With r2SCAN+U, we obtain for SrFe(PO4)2 (space group P-1, #2) a conduction-band effective mass at 6° from [111] of 4.8 m0 and an effective mass of electrons at an angle of 23° to the crystallographic a axis of 18 m0.